Relaxed structures from a DFT study of Sn on P's site at the coherent twin boundary on (111) in BP (F-43m); a rotation twin

They can include metastable forms, forms that only their symmetry keeps from distorting, and reference structures, such as a clean host or a free molecule. Many lattices were held, and may come from another functional. Learned potentials proposed many of the starting structures, and made any amorphous part.

A periodic cell with the fault and a point defect at one site (168 B, 167 P and 1 Sn atoms, charge -1), relaxed in r2SCAN:
336
Lattice="9.6139 -5.5506 0 0 11.1011 0 0 0 36.678" pbc="T T T"
P 4.803 -2.773 1.929
P 8.01 -2.775 1.932
P 0 0 1.935
P 3.206 0.001 1.932
P 6.409 -0.001 1.937
P 1.604 2.775 1.932
P 4.812 2.777 1.929
P 8.012 2.773 1.932
P 0 5.545 1.929
P 3.205 5.55 1.937
P 6.408 5.551 1.932
P 1.602 8.324 1.932
B 6.402 -3.696 2.576
B 1.604 -0.927 2.585
B 4.806 -0.925 2.589
B 8.012 -0.927 2.589
B 0 1.852 2.585
B 3.213 1.854 2.576
B 6.411 1.85 2.589
B 1.603 4.624 2.589
B 4.809 4.626 2.589
B 8.01 4.624 2.585
B 0 7.391 2.576
B 3.204 7.401 2.589
P 6.399 -3.695 4.533
P 1.604 -0.927 4.546
P 0 1.851 4.546
P 3.216 1.856 4.533
P 8.011 4.624 4.546
P 0 7.388 4.533
P 4.805 -0.925 4.554
P 8.011 -0.928 4.554
P 6.411 1.85 4.554
P 1.603 4.623 4.554
P 4.809 4.626 4.554
P 3.203 7.401 4.554
B 7.991 -4.614 5.177
B 6.407 -1.851 5.203
B 3.203 -1.85 5.209
B 1.624 0.937 5.177
B 4.809 0.927 5.203
B 8.013 0.922 5.203
B 0.001 3.698 5.209
B 3.208 3.7 5.203
B 6.412 3.701 5.209
B 1.601 6.473 5.203
B 4.806 6.477 5.203
B 0.001 9.226 5.177
P 8.008 -4.623 7.126
P 1.607 0.927 7.126
P 0 9.245 7.126
P 6.409 -1.853 7.169
P 3.2 -1.848 7.177
P 4.805 0.926 7.169
P 8.014 0.925 7.169
P 0 3.695 7.177
P 3.205 3.698 7.169
P 6.414 3.702 7.177
P 1.6 6.476 7.169
P 4.809 6.476 7.169
B 0 -0.001 7.608
B 4.804 -2.774 7.825
B 8.008 -2.783 7.827
B 3.201 0.006 7.827
B 6.41 -0.001 7.824
B 1.607 2.768 7.827
B 4.811 2.776 7.825
B 8.02 2.775 7.827
B 0 5.546 7.825
B 3.205 5.55 7.824
B 6.414 5.557 7.827
B 1.595 8.325 7.827
P 4.797 -2.77 9.814
P 7.974 -2.755 9.824
Sn 0 0 9.799
P 3.241 0.022 9.824
P 6.409 0 9.815
P 8.013 2.732 9.824
P 1.641 2.795 9.824
P 4.818 2.781 9.814
P 0 5.538 9.814
P 3.205 5.55 9.815
P 6.373 5.573 9.824
P 1.601 8.283 9.824
B 7.842 -4.528 10.535
B 3.195 -1.845 10.469
B 6.389 -1.825 10.467
B 4.84 0.93 10.467
B 8 0.894 10.467
B 1.772 1.023 10.535
B 0 3.688 10.469
B 3.226 3.726 10.467
B 6.42 3.706 10.469
B 1.614 6.444 10.467
B 4.774 6.48 10.467
B 0 9.055 10.535
P 7.98 -4.607 12.445
P 3.203 -1.849 12.429
P 6.404 -1.848 12.435
P 1.634 0.944 12.446
P 4.812 0.929 12.435
P 8.012 0.919 12.435
P 0 3.699 12.43
P 3.21 3.703 12.435
P 6.411 3.701 12.43
P 1.601 6.47 12.435
P 4.802 6.479 12.435
P 0 9.214 12.446
B 6.395 -3.692 13.117
B 1.602 -0.925 13.078
B 4.805 -0.923 13.088
B 8.01 -0.928 13.088
B 0 1.849 13.078
B 3.219 1.859 13.117
B 6.412 1.85 13.088
B 1.604 4.623 13.088
B 4.809 4.628 13.088
B 8.012 4.626 13.078
B 0 7.384 13.118
B 3.201 7.401 13.088
P 1.602 -0.924 15.043
P 0 1.85 15.043
P 8.012 4.626 15.043
P 6.397 -3.693 15.065
P 4.805 -0.923 15.05
P 8.011 -0.927 15.05
P 3.216 1.858 15.065
P 6.411 1.852 15.051
P 1.602 4.623 15.051
P 4.809 4.628 15.05
P 0 7.388 15.065
P 3.202 7.402 15.05
B 4.799 -2.771 15.716
B 8.01 -2.776 15.706
B 0 0 15.7
B 3.204 0.002 15.706
B 6.409 0 15.705
B 1.603 2.775 15.706
B 4.814 2.78 15.716
B 8.013 2.775 15.706
B 0 5.543 15.716
B 3.204 5.551 15.704
B 6.409 5.553 15.706
B 1.6 8.326 15.706
P 4.802 -2.772 17.672
P 8.012 -2.775 17.667
P 0 0.001 17.663
P 3.204 0.001 17.667
P 6.409 0.001 17.666
P 1.601 2.776 17.667
P 4.811 2.779 17.672
P 8.011 2.777 17.667
P 0 5.547 17.672
P 3.204 5.552 17.665
P 6.409 5.551 17.667
P 1.602 8.328 17.667
B 8.012 -4.625 18.321
B 3.202 -1.848 18.327
B 6.408 -1.849 18.322
B 1.601 0.926 18.321
B 4.807 0.926 18.322
B 8.011 0.925 18.322
B -0.001 3.699 18.327
B 3.205 3.702 18.322
B 6.411 3.703 18.327
B 1.602 6.476 18.322
B 4.806 6.477 18.322
B -0.001 9.253 18.321
P 8.012 -4.624 20.282
P 3.203 -1.848 20.285
P 6.409 -1.848 20.282
P 1.601 0.926 20.282
P 4.807 0.926 20.282
P 8.011 0.926 20.282
P -0.001 3.7 20.285
P 3.204 3.702 20.282
P 6.41 3.703 20.285
P 1.602 6.477 20.282
P 4.806 6.477 20.282
P 0 9.253 20.282
B 6.409 -3.699 20.937
B 1.601 -0.923 20.939
B 4.806 -0.924 20.938
B 8.011 -0.924 20.938
B -0.001 1.851 20.939
B 3.204 1.852 20.937
B 6.409 1.852 20.938
B 1.602 4.627 20.938
B 4.806 4.627 20.938
B 8.012 4.627 20.939
B -0.001 7.402 20.937
B 3.204 7.402 20.938
P 6.409 -3.699 22.897
P 1.601 -0.923 22.898
P 4.807 -0.923 22.898
P 8.011 -0.923 22.898
P -0.001 1.851 22.898
P 3.204 1.852 22.897
P 6.409 1.852 22.898
P 1.602 4.627 22.898
P 4.806 4.627 22.898
P 8.012 4.628 22.898
P 0 7.403 22.897
P 3.204 7.402 22.898
B 4.806 -2.774 23.552
B 8.011 -2.774 23.552
B -0.001 0.002 23.554
B 3.204 0.002 23.552
B 6.409 0.002 23.553
B 1.602 2.777 23.552
B 4.806 2.777 23.552
B 8.011 2.777 23.552
B -0.001 5.552 23.552
B 3.204 5.552 23.553
B 6.409 5.552 23.552
B 1.602 8.328 23.552
P 4.806 -2.774 25.511
P 8.011 -2.773 25.511
P -0.001 0.002 25.513
P 3.204 0.002 25.511
P 6.409 0.002 25.512
P 1.602 2.777 25.511
P 4.806 2.777 25.511
P 8.011 2.777 25.511
P -0.001 5.553 25.511
P 3.204 5.552 25.512
P 6.409 5.553 25.511
P 1.602 8.328 25.511
B 8.011 -4.623 26.167
B 3.204 -1.848 26.167
B 6.409 -1.848 26.167
B 1.602 0.927 26.167
B 4.806 0.927 26.167
B 8.011 0.927 26.167
B -0.001 3.702 26.167
B 3.204 3.702 26.167
B 6.409 3.702 26.167
B 1.602 6.477 26.167
B 4.806 6.477 26.167
B -0.001 9.253 26.167
P 8.011 -4.624 28.151
P 3.204 -1.849 28.151
P 6.409 -1.849 28.151
P 1.602 0.927 28.151
P 4.806 0.927 28.151
P 8.011 0.926 28.151
P -0.001 3.702 28.151
P 3.204 3.702 28.151
P 6.409 3.702 28.151
P 1.602 6.477 28.151
P 4.806 6.477 28.151
P -0.001 9.252 28.151
B 4.806 -2.774 28.81
B 8.011 -2.774 28.81
B 0 0.002 28.809
B 3.204 0.002 28.81
B 6.409 0.001 28.809
B 1.602 2.777 28.81
B 4.807 2.777 28.81
B 8.011 2.777 28.81
B -0.001 5.552 28.81
B 3.204 5.552 28.809
B 6.409 5.552 28.81
B 1.602 8.327 28.81
P 4.806 -2.774 30.768
P 8.011 -2.774 30.768
P 0 0.001 30.767
P 3.204 0.001 30.768
P 6.409 0.001 30.767
P 1.602 2.776 30.768
P 4.807 2.776 30.768
P 8.011 2.776 30.768
P 0 5.551 30.768
P 3.204 5.551 30.767
P 6.409 5.551 30.768
P 1.602 8.327 30.768
B 6.409 -3.699 31.421
B 1.602 -0.924 31.421
B 4.807 -0.924 31.421
B 8.011 -0.924 31.421
B 0 1.851 31.42
B 3.204 1.851 31.421
B 6.409 1.851 31.421
B 1.602 4.626 31.421
B 4.806 4.627 31.421
B 8.012 4.627 31.42
B 0 7.402 31.421
B 3.204 7.401 31.421
P 6.409 -3.7 33.382
P 1.602 -0.925 33.381
P 4.807 -0.924 33.382
P 8.011 -0.925 33.382
P 0 1.85 33.381
P 3.205 1.851 33.382
P 6.409 1.85 33.382
P 1.602 4.626 33.382
P 4.807 4.626 33.382
P 8.012 4.626 33.381
P 0 7.401 33.382
P 3.204 7.401 33.382
B 8.011 -4.625 34.035
B 3.204 -1.849 34.033
B 6.409 -1.849 34.035
B 1.602 0.925 34.035
B 4.807 0.926 34.035
B 8.011 0.925 34.035
B 0 3.7 34.033
B 3.205 3.701 34.035
B 6.41 3.701 34.033
B 1.602 6.476 34.035
B 4.806 6.476 34.035
B 0 9.251 34.035
P 8.011 -4.625 35.997
P 3.203 -1.85 35.994
P 6.408 -1.85 35.997
P 1.603 0.925 35.997
P 4.808 0.926 35.997
P 8.012 0.924 35.997
P 0 3.699 35.994
P 3.205 3.701 35.997
P 6.411 3.701 35.994
P 1.602 6.475 35.997
P 4.806 6.476 35.997
P 0 9.251 35.997
B 4.804 -2.774 36.647
B 8.011 -2.775 36.648
B 3.205 0 36.649
B 1.603 2.776 36.649
B 4.81 2.777 36.647
B 8.011 2.775 36.648
B 0 5.547 36.647
B 6.409 5.551 36.649
B 1.603 8.325 36.648
B 0 0 36.651
B 6.409 0 36.651
B 3.205 5.551 36.651

A periodic cell with the fault and a point defect at one site (168 B, 167 P and 1 Sn atoms, charge -1), relaxed in r2SCAN:
336
Lattice="9.6139 -5.5506 0 0 11.1011 0 0 0 36.678" pbc="T T T"
P 9.612 -5.55 1.929
P 4.806 -2.774 1.935
P 8.002 -2.768 1.915
P 3.206 0.001 1.929
P 6.409 0.002 1.935
P 1.602 2.779 1.929
P 4.816 2.782 1.915
P 8.012 2.777 1.935
P -0.001 5.552 1.935
P 3.205 5.552 1.935
P 6.409 5.553 1.936
P 1.602 8.317 1.915
B 6.409 -3.697 2.586
B 9.591 -3.686 2.56
B 4.807 -0.924 2.589
B 8.01 -0.924 2.586
B 3.227 1.865 2.561
B 6.409 1.853 2.586
B 1.602 4.628 2.589
B 4.807 4.626 2.586
B 8.01 4.627 2.589
B 0.001 7.402 2.586
B 3.203 7.402 2.586
B 1.602 10.152 2.561
P 9.61 -3.696 4.51
P 3.208 1.854 4.511
P 1.602 10.173 4.511
P 6.414 -3.701 4.554
P 4.808 -0.924 4.556
P 8.015 -0.926 4.554
P 6.404 1.85 4.554
P 1.602 4.629 4.556
P 4.802 4.624 4.553
P 8.01 4.626 4.556
P 0 7.408 4.553
P 3.204 7.408 4.554
B 1.602 0.927 4.987
B 8.016 -4.627 5.21
B 6.413 -1.851 5.208
B 3.205 -1.842 5.21
B 4.801 0.923 5.211
B 8.011 0.927 5.203
B 0.005 3.699 5.21
B 3.199 3.699 5.211
B 6.405 3.7 5.208
B 1.602 6.482 5.208
B 4.807 6.477 5.203
B -0.001 9.259 5.21
P 3.238 -1.869 7.186
P 6.418 -1.854 7.174
Sn 1.603 0.926 7.161
P 4.841 0.907 7.187
P 8.012 0.927 7.168
P 0 3.741 7.186
P 3.204 3.741 7.187
P 6.4 3.696 7.174
P 9.58 3.682 7.186
P 1.602 6.488 7.174
P 4.807 6.477 7.168
P 7.977 6.458 7.186
B 8.02 -2.779 7.829
B 6.443 -0.001 7.819
B 9.6 0.032 7.819
B 7.992 2.749 7.819
B 4.798 2.772 7.829
B 6.376 5.549 7.819
B 3.219 5.583 7.819
B 1.602 8.338 7.829
B 4.826 8.3 7.819
B 3.377 -0.098 7.903
B 1.602 2.976 7.903
B 9.442 5.453 7.903
P 8.017 -2.777 9.818
P 3.231 -0.014 9.834
P 6.416 0.001 9.811
P 9.612 0.007 9.811
P 1.603 2.807 9.833
P 4.802 2.774 9.818
P 8.009 2.772 9.811
P 9.588 5.537 9.833
P 3.207 5.557 9.811
P 6.404 5.552 9.811
P 1.603 8.333 9.818
P 4.811 8.322 9.812
B 6.412 -1.851 10.472
B 9.611 -1.841 10.49
B 1.602 0.927 10.459
B 4.816 0.925 10.49
B 8.012 0.926 10.478
B 3.208 3.71 10.489
B 6.407 3.7 10.472
B 9.609 3.695 10.49
B 1.603 6.481 10.472
B 4.807 6.477 10.478
B 8.003 6.475 10.49
B 3.21 9.245 10.49
P 8.006 -4.623 12.441
P 6.41 -1.849 12.434
P 9.61 -1.845 12.441
P 1.603 0.926 12.421
P 4.814 0.928 12.44
P 8.012 0.926 12.437
P 3.21 3.706 12.44
P 6.41 3.701 12.434
P 1.603 6.477 12.434
P 4.808 6.476 12.437
P -0.001 9.245 12.441
P 3.207 9.245 12.441
B 6.407 -3.698 13.095
B 1.603 -0.925 13.086
B 4.808 -0.925 13.091
B 8.009 -0.923 13.095
B 0 1.851 13.087
B 3.206 1.851 13.086
B 6.413 1.853 13.095
B 1.603 4.628 13.091
B 4.81 4.627 13.095
B 8.011 4.626 13.091
B 0.001 7.398 13.095
B 3.205 7.398 13.095
P 1.603 -0.925 15.048
P 0.001 1.85 15.048
P 3.205 1.85 15.047
P 6.408 -3.699 15.053
P 4.808 -0.925 15.051
P 8.01 -0.924 15.053
P 6.412 1.852 15.053
P 1.603 4.626 15.051
P 4.81 4.626 15.053
P 8.012 4.625 15.051
P 0.001 7.399 15.053
P 3.205 7.399 15.054
B 4.807 -2.775 15.708
B 8.012 -2.775 15.706
B 0.001 0 15.704
B 3.205 0 15.704
B 6.409 0.001 15.708
B 1.603 2.775 15.704
B 4.808 2.775 15.705
B 8.013 2.776 15.708
B 0 5.55 15.708
B 3.206 5.55 15.708
B 6.41 5.551 15.708
B 1.603 8.326 15.706
P 4.807 -2.775 17.667
P 8.012 -2.776 17.666
P 0.001 0 17.665
P 3.205 0 17.665
P 6.409 0 17.667
P 1.603 2.775 17.665
P 4.807 2.775 17.666
P 8.013 2.775 17.667
P 0.001 5.55 17.667
P 3.205 5.55 17.667
P 6.41 5.55 17.667
P 1.603 8.326 17.666
B 8.012 -4.626 18.321
B 3.205 -1.85 18.321
B 6.41 -1.851 18.321
B 1.603 0.925 18.32
B 4.807 0.925 18.321
B 8.012 0.925 18.322
B 0.001 3.7 18.321
B 3.205 3.7 18.321
B 6.41 3.7 18.321
B 1.603 6.475 18.321
B 4.808 6.475 18.322
B 0.001 9.251 18.321
P 8.012 -4.626 20.281
P 3.205 -1.85 20.281
P 6.41 -1.851 20.281
P 1.603 0.925 20.281
P 4.807 0.925 20.281
P 8.012 0.925 20.281
P 0.001 3.7 20.281
P 3.205 3.7 20.281
P 6.41 3.7 20.281
P 1.603 6.475 20.281
P 4.807 6.475 20.281
P 0.001 9.251 20.281
B 6.41 -3.701 20.936
B 1.603 -0.925 20.935
B 4.807 -0.926 20.935
B 8.012 -0.926 20.936
B 0 1.85 20.935
B 3.205 1.85 20.936
B 6.409 1.85 20.936
B 1.603 4.625 20.935
B 4.807 4.625 20.936
B 8.012 4.625 20.935
B 0 7.4 20.936
B 3.205 7.4 20.935
P 6.41 -3.701 22.896
P 1.603 -0.926 22.896
P 4.807 -0.926 22.896
P 8.012 -0.926 22.896
P 0 1.85 22.895
P 3.205 1.85 22.896
P 6.409 1.85 22.896
P 1.603 4.625 22.896
P 4.807 4.625 22.896
P 8.012 4.625 22.896
P 0 7.4 22.896
P 3.205 7.4 22.896
B 4.807 -2.776 23.549
B 8.012 -2.776 23.55
B 0 -0.001 23.55
B 3.205 -0.001 23.549
B 6.409 -0.001 23.55
B 1.602 2.775 23.55
B 8.012 2.775 23.549
B 0 5.55 23.549
B 3.205 5.55 23.55
B 6.409 5.55 23.55
B 1.602 8.325 23.55
B 4.807 2.775 23.55
P 4.807 -2.776 25.509
P 8.012 -2.776 25.509
P 0 0 25.509
P 3.205 0 25.509
P 6.409 0 25.509
P 1.602 2.775 25.509
P 4.807 2.775 25.509
P 8.012 2.775 25.509
P 0 5.55 25.509
P 3.205 5.55 25.509
P 6.409 5.55 25.509
P 1.602 8.326 25.509
B 8.012 -4.626 26.164
B 3.205 -1.851 26.164
B 6.409 -1.851 26.164
B 1.602 0.925 26.164
B 4.807 0.925 26.164
B 8.012 0.925 26.164
B 0 3.7 26.164
B 3.204 3.7 26.164
B 6.409 3.7 26.164
B 1.602 6.475 26.164
B 4.807 6.475 26.164
B 0 9.251 26.164
P 8.011 -4.626 28.148
P 3.204 -1.85 28.148
P 6.409 -1.85 28.148
P 1.602 0.925 28.147
P 4.807 0.925 28.148
P 8.011 0.925 28.148
P 0 3.7 28.148
P 3.204 3.7 28.148
P 6.409 3.7 28.148
P 1.602 6.475 28.148
P 4.807 6.475 28.148
P 0 9.251 28.148
B 4.807 -2.776 28.806
B 8.011 -2.776 28.807
B 0 0 28.807
B 3.204 0 28.807
B 6.409 0 28.807
B 1.602 2.775 28.807
B 4.807 2.775 28.807
B 8.012 2.775 28.806
B 0 5.55 28.806
B 3.205 5.55 28.806
B 6.409 5.551 28.806
B 1.602 8.326 28.807
P 4.806 -2.775 30.765
P 8.011 -2.775 30.765
P 0 0 30.765
P 3.204 0 30.765
P 6.409 0 30.765
P 1.602 2.775 30.765
P 4.806 2.775 30.765
P 8.011 2.775 30.765
P -0.001 5.55 30.765
P 3.204 5.55 30.765
P 6.409 5.551 30.765
P 1.602 8.326 30.765
B 6.409 -3.7 31.418
B 1.602 -0.925 31.418
B 4.806 -0.925 31.416
B 8.011 -0.925 31.418
B 0 1.85 31.418
B 3.204 1.85 31.418
B 6.409 1.85 31.418
B 1.602 4.625 31.416
B 4.807 4.626 31.418
B 8.012 4.626 31.416
B 0 7.401 31.418
B 3.204 7.401 31.418
P 6.408 -3.699 33.379
P 1.602 -0.925 33.38
P 4.805 -0.924 33.377
P 8.01 -0.924 33.379
P -0.001 1.851 33.38
P 3.204 1.851 33.38
P 6.409 1.851 33.379
P 1.602 4.625 33.377
P 4.807 4.627 33.379
P 8.012 4.627 33.377
P -0.001 7.4 33.379
P 3.204 7.401 33.379
B 8.01 -4.625 34.031
B 3.205 -1.85 34.031
B 6.406 -1.848 34.029
B 1.602 0.926 34.034
B 4.807 0.926 34.031
B 8.011 0.926 34.033
B -0.001 3.702 34.031
B 3.204 3.702 34.031
B 6.412 3.703 34.029
B 1.602 6.473 34.029
B 4.806 6.476 34.033
B -0.001 9.251 34.031
P 8.01 -4.623 35.993
P 3.204 -1.85 35.993
P 6.405 -1.846 35.989
P 9.612 -1.848 35.993
P 1.602 0.927 35.997
P 4.808 0.927 35.993
P 8.011 0.927 35.996
P 3.206 3.702 35.993
P 6.413 3.704 35.989
P 1.602 6.473 35.989
P 4.806 6.477 35.996
P 0 9.251 35.993
B 4.806 -2.773 36.648
B 8.003 -2.769 36.637
B 3.206 0 36.646
B 6.408 0.002 36.648
B 1.602 2.779 36.646
B 4.814 2.781 36.637
B 8.012 2.777 36.648
B 0 5.552 36.648
B 3.204 5.551 36.648
B 6.409 5.552 36.648
B 9.611 5.551 36.646
B 1.602 8.318 36.637

A periodic cell with the fault and a point defect at one site (168 B, 167 P and 1 Sn atoms, charge -1), relaxed in r2SCAN:
336
Lattice="9.6139 -5.5506 0 0 11.1011 0 0 0 36.678" pbc="T T T"
P 8.012 -2.776 1.934
P 0.001 -0.001 1.934
P 3.206 -0.001 1.934
P 6.41 -0.001 1.933
P 1.603 2.774 1.934
P 4.809 2.774 1.934
P 8.013 2.774 1.933
P 0.001 5.549 1.933
P 3.206 5.549 1.933
P 6.411 5.55 1.933
P 1.603 8.324 1.934
P 4.807 8.325 1.933
B 6.409 -3.701 2.585
B 4.808 -0.927 2.586
B 8.011 -0.925 2.585
B 0.001 1.849 2.587
B 3.206 1.849 2.587
B 6.412 1.85 2.585
B 1.603 4.625 2.586
B 4.81 4.625 2.585
B 8.012 4.624 2.586
B 0.001 7.398 2.585
B 3.206 7.398 2.585
B 1.603 10.174 2.587
P 6.408 -3.7 4.546
P 4.808 -0.927 4.548
P 8.01 -0.925 4.546
P -0.001 1.85 4.548
P 3.206 1.85 4.548
P 6.412 1.85 4.546
P 1.603 4.625 4.548
P 4.81 4.625 4.546
P 8.012 4.624 4.548
P 0.001 7.397 4.546
P 3.205 7.397 4.546
P 1.603 10.173 4.548
B 8.008 -4.624 5.196
B 6.409 -1.851 5.203
B 9.61 -1.849 5.196
B 1.603 0.924 5.201
B 4.812 0.926 5.196
B 8.012 0.924 5.203
B 3.21 3.702 5.196
B 6.411 3.7 5.203
B 1.603 6.474 5.203
B 4.808 6.474 5.203
B 0 9.245 5.196
B 3.206 9.244 5.196
P 6.41 -1.852 7.166
P 9.611 -1.846 7.154
P 1.602 0.924 7.16
P 4.813 0.924 7.154
P 8.012 0.924 7.167
P 3.208 3.705 7.154
P 6.409 3.699 7.166
P 9.611 3.694 7.154
P 1.603 6.476 7.166
P 4.807 6.475 7.167
P 8.006 6.474 7.154
P 3.208 9.245 7.154
B 8.014 -2.777 7.818
B 3.224 -0.012 7.792
B 6.411 -0.001 7.82
B 1.603 2.797 7.792
B 4.806 2.773 7.818
B 8.011 2.773 7.82
B 6.408 5.55 7.82
B 9.595 5.538 7.792
B 0 5.551 7.82
B 3.206 5.551 7.82
B 1.603 8.327 7.818
B 4.808 8.324 7.82
P 8.01 -2.775 9.808
P 3.207 -0.002 9.768
P 6.405 0.003 9.81
P 9.613 -0.006 9.81
P 1.602 2.778 9.768
P 4.808 2.776 9.808
P 8.017 2.776 9.81
P 3.206 5.545 9.81
P 9.611 5.549 9.769
P 6.413 5.554 9.81
P 1.602 8.324 9.808
P 4.802 8.327 9.81
B 1.602 0.925 10.265
B 8.016 -4.622 10.468
B 9.613 -1.857 10.469
B 6.405 -1.849 10.466
B 4.802 0.929 10.468
B 8.011 0.925 10.469
B 3.205 3.694 10.468
B 6.413 3.702 10.466
B 1.602 6.471 10.466
B 4.807 6.475 10.469
B 0.006 9.253 10.468
B 3.199 9.253 10.468
P 7.977 -4.605 12.442
P 6.4 -1.845 12.431
P 9.579 -1.83 12.442
Sn 1.602 0.925 12.436
P 4.841 0.945 12.442
P 8.011 0.925 12.434
P 3.239 3.72 12.442
P 6.418 3.706 12.431
P 1.602 6.465 12.431
P 4.807 6.476 12.434
P 0 9.211 12.442
P 3.204 9.211 12.442
B 4.798 -0.92 13.083
B 7.992 -0.9 13.079
B 9.602 1.821 13.079
B 6.44 1.855 13.079
B 1.602 4.616 13.083
B 8.019 4.63 13.083
B 4.826 4.65 13.079
B 3.216 7.372 13.079
B 6.377 7.405 13.079
B 9.442 -3.601 13.154
B 3.375 1.949 13.155
B 1.602 9.978 13.154
P 4.805 -0.924 15.046
P 1.602 4.625 15.046
P 8.012 4.627 15.046
P 6.404 -3.696 15.051
P 9.579 -3.68 15.065
P 8.006 -0.922 15.051
P 3.238 1.87 15.065
P 6.413 1.854 15.051
P 4.812 4.628 15.051
P 0 7.396 15.051
P 3.203 7.396 15.051
P 1.602 10.137 15.065
B 7.996 -2.766 15.737
B 0 0.001 15.696
B 3.203 0.001 15.696
B 6.407 0.003 15.704
B 9.612 -0.002 15.704
B 1.602 2.775 15.696
B 4.822 2.785 15.737
B 8.014 2.776 15.705
B 3.206 5.549 15.704
B 6.41 5.554 15.705
B 1.602 8.309 15.737
B 4.803 8.326 15.704
P 4.804 -2.773 17.668
P 7.999 -2.767 17.683
P 0 0.001 17.66
P 3.204 0.001 17.66
P 6.407 0.003 17.668
P 1.602 2.776 17.66
P 4.819 2.784 17.683
P 8.013 2.777 17.668
P -0.001 5.549 17.668
P 3.204 5.549 17.668
P 6.411 5.553 17.668
P 1.602 8.313 17.683
B 8.011 -4.623 18.324
B 3.203 -1.85 18.324
B 6.401 -1.845 18.333
B 9.612 -1.85 18.324
B 1.602 0.926 18.317
B 4.806 0.928 18.324
B 8.011 0.926 18.322
B 3.205 3.701 18.324
B 6.416 3.706 18.333
B 1.602 6.468 18.333
B 4.806 6.477 18.322
B 0.001 9.251 18.324
P 8.012 -4.624 20.284
P 3.204 -1.848 20.284
P 6.404 -1.846 20.289
P 1.602 0.926 20.279
P 4.806 0.926 20.284
P 8.011 0.926 20.283
P 0 3.702 20.284
P 3.204 3.702 20.284
P 6.413 3.704 20.289
P 1.602 6.472 20.289
P 4.806 6.477 20.283
P -0.001 9.253 20.284
B 6.408 -3.699 20.939
B 1.602 -0.923 20.938
B 4.804 -0.922 20.944
B 8.01 -0.924 20.939
B 0 1.851 20.938
B 3.204 1.851 20.938
B 6.409 1.852 20.939
B 1.602 4.624 20.944
B 4.807 4.627 20.939
B 8.013 4.628 20.944
B 0 7.401 20.939
B 3.204 7.402 20.939
P 6.409 -3.699 22.899
P 1.602 -0.923 22.899
P 4.805 -0.923 22.902
P 8.011 -0.924 22.899
P 0 1.851 22.899
P 3.204 1.851 22.899
P 6.409 1.851 22.899
P 1.602 4.625 22.902
P 4.807 4.627 22.899
P 8.013 4.628 22.902
P 0 7.402 22.899
P 3.205 7.402 22.899
B 4.807 -2.774 23.554
B 8.011 -2.774 23.553
B 0.001 0.002 23.555
B 3.204 0.002 23.555
B 6.409 0.001 23.554
B 1.602 2.776 23.555
B 4.807 2.777 23.553
B 8.012 2.777 23.554
B 0 5.552 23.554
B 3.205 5.552 23.554
B 6.409 5.552 23.554
B 1.602 8.327 23.553
P 4.807 -2.774 25.513
P 8.012 -2.774 25.512
P 0.001 0.001 25.514
P 3.204 0.001 25.514
P 6.41 0.001 25.513
P 1.603 2.776 25.514
P 4.807 2.776 25.512
P 8.012 2.776 25.513
P 0 5.552 25.513
P 3.205 5.552 25.513
P 6.409 5.552 25.513
P 1.603 8.327 25.512
B 8.012 -4.624 26.169
B 3.205 -1.849 26.169
B 6.41 -1.849 26.169
B 1.603 0.926 26.17
B 4.807 0.926 26.169
B 8.012 0.926 26.169
B 0 3.701 26.169
B 3.205 3.701 26.169
B 6.409 3.701 26.169
B 1.603 6.477 26.168
B 4.807 6.477 26.169
B 0 9.252 26.169
P 8.012 -4.625 28.152
P 3.205 -1.85 28.152
P 6.41 -1.85 28.152
P 1.603 0.926 28.153
P 4.807 0.926 28.152
P 8.012 0.926 28.153
P 0 3.701 28.152
P 3.205 3.701 28.152
P 6.41 3.701 28.152
P 1.603 6.476 28.152
P 4.807 6.476 28.153
P 0 9.251 28.152
B 4.808 -2.775 28.812
B 8.012 -2.775 28.812
B 0.001 0 28.812
B 3.205 0 28.812
B 6.41 0 28.812
B 1.603 2.776 28.812
B 4.808 2.776 28.812
B 8.012 2.776 28.812
B 0.001 5.551 28.812
B 3.205 5.551 28.812
B 6.41 5.551 28.812
B 1.603 8.326 28.812
P 4.808 -2.775 30.769
P 8.012 -2.775 30.769
P 0.001 0 30.769
P 3.205 0 30.769
P 6.41 0 30.769
P 1.603 2.775 30.769
P 4.808 2.775 30.769
P 8.012 2.775 30.769
P 0.001 5.55 30.769
P 3.205 5.55 30.769
P 6.41 5.55 30.769
P 1.603 8.326 30.769
B 6.41 -3.7 31.423
B 1.603 -0.925 31.423
B 4.808 -0.925 31.423
B 8.013 -0.925 31.423
B 0.001 1.85 31.423
B 3.205 1.85 31.423
B 6.41 1.85 31.423
B 1.603 4.625 31.423
B 4.808 4.625 31.423
B 8.012 4.625 31.423
B 0.001 7.401 31.423
B 3.206 7.401 31.423
P 6.41 -3.701 33.383
P 1.603 -0.926 33.383
P 4.808 -0.926 33.383
P 8.012 -0.926 33.383
P 0.001 1.849 33.383
P 3.205 1.849 33.383
P 6.41 1.85 33.383
P 1.603 4.625 33.383
P 4.808 4.625 33.383
P 8.013 4.625 33.383
P 0.001 7.4 33.383
P 3.206 7.4 33.383
B 8.013 -4.626 34.036
B 3.205 -1.851 34.036
B 6.41 -1.851 34.036
B 1.603 0.924 34.037
B 4.808 0.925 34.036
B 8.013 0.924 34.036
B 0.001 3.699 34.036
B 3.206 3.7 34.036
B 6.41 3.7 34.036
B 1.603 6.475 34.036
B 4.808 6.475 34.036
B 0.001 9.25 34.036
P 8.013 -4.626 35.997
P 3.205 -1.851 35.997
P 6.41 -1.851 35.997
P 1.603 0.924 35.998
P 4.808 0.924 35.997
P 8.013 0.924 35.997
P 0.001 3.699 35.997
P 3.206 3.699 35.997
P 6.41 3.699 35.997
P 1.603 6.474 35.997
P 4.808 6.475 35.997
P 0.001 9.25 35.997
B 4.808 -2.776 36.65
B 6.41 -0.001 36.65
B 8.013 2.774 36.65
B 0.001 5.549 36.65
B 3.206 5.549 36.65
B 6.411 5.55 36.65
B 8.012 -2.776 36.65
B 0.001 -0.001 36.651
B 3.206 -0.001 36.651
B 1.604 2.774 36.651
B 4.808 2.774 36.65
B 1.603 8.324 36.65
